DFT results

We ran hybrid DFT (HSE06) on Cd2Zn3Ga3 (space group R32) (remark: doubtful) and found that its DOS near EF (about ±0.2 eV) is 0.257 states/eV per atom.
When Y2ScAlN4 (space group C2/m) is calculated with DFT (PBEsol), the Debye temperature from elastic constants is 672.6 K.